monoclinic Ga$_{5}$P$_{3}$Te$_{3}$ (Pc, No. 7) was studied in DFT-HSE06, where its calculated band gap equals 0.79 eV.